{"formula": "C54 TiGe2", "sg": "Fddd", "xc": "optB88-vdW", "remark": "doubtful: it includes the strain energy of another functional's geometry", "ΔEf [eV atom⁻¹]": -0.3}
{"formula": "CuPt-ordered AlInP2", "sg": "R3m, #160", "case": "(11-20) slab, thickness t = 8.0 Å", "xc": "PBE+D3(BJ)", "remark": "doubtful: it includes the strain energy of another functional's geometry", "surface energy [J/m²]": 0.9}
{"formula": "CdI2-type Se2Sn", "xc": "PBE+D3(BJ)", "hole conductivity effective mass (directional harmonic mean) [m₀]": 0.512}
{"formula": "TiPdSi2", "sg": "P21/m", "case": "(010) surface, 3.5 Å film", "xc": "PW91", "average DOS within approximately ±0.2 eV of the Fermi level [states/eV per atom]": 0.766}